Simulation summary

At the r2SCAN+rVV10 level, C$_{16}$H$_{36}$I$_8$N$_4$O$_4$Pb$_3$ (space group P$\bar{1}$) shows a 2p-projected electron count per N site in the occupied bands of 2.9, a barycentre of the filled part of the N 2p band referenced to the valence band edge E$_v$ of -6.14 eV, a 1s-projected electron count per H site in the occupied bands of 0.6, a barycentre of the filled part of the H 1s band referenced to the valence band edge E$_v$ of -5.86 eV, a 6s-projected electron count per Pb site in the occupied bands of 2.0 and a barycentre of the filled part of the Pb 6s band referenced to the valence band edge E$_v$ of -6.73 eV.

At the r2SCAN+rVV10 level, C$_{14}$H$_{11}$N$_2$O$_{11}$Tb (space group P$\bar{1}$) shows a 2p-projected electron count per N site in the occupied bands of 3.5, a barycentre of the filled part of the N 2p band referenced to the valence band edge E$_v$ of -3.71 eV, a 1s-projected electron count per H site in the occupied bands of 0.5, a barycentre of the filled part of the H 1s band referenced to the valence band edge E$_v$ of -6.12 eV, a 5d-projected electron count per Tb site in the occupied bands of 1.2 and a barycentre of the filled part of the Tb 5d band referenced to the valence band edge E$_v$ of -3.22 eV.

According to r2SCAN meta-GGA, LaZrSn (space group P4/nmm) has a 5d-projected electron count per La site in the occupied bands of 2.1, a mean energy of the filled lanthanum 5d states measured from the Fermi level of -1.36 eV, a 4f-projected electron count per La site in the occupied bands of 0.1, a mean energy of the filled lanthanum 4f states measured from the Fermi level of -1.06 eV, a 4d-projected electron count per Zr site in the occupied bands of 3.0 and a mean energy of the filled zirconium 4d states measured from the Fermi level of -1.27 eV.

At the r2SCAN+U level, Cu1 H3 O7 S1 Tb1 (space group Pnma, No. 62) shows a 5d-projected electron count per Tb site in the occupied bands of 1.1, a barycentre of the filled part of the Tb 5d band referenced to the valence band edge E$_v$ of -4.37 eV, a 3d-projected electron count per Cu site in the occupied bands of 9.2, a barycentre of the filled part of the Cu 3d band referenced to the valence band edge E$_v$ of -3.22 eV, a 1s-projected electron count per H site in the occupied bands of 0.3 and a barycentre of the filled part of the H 1s band referenced to the valence band edge E$_v$ of -6.25 eV.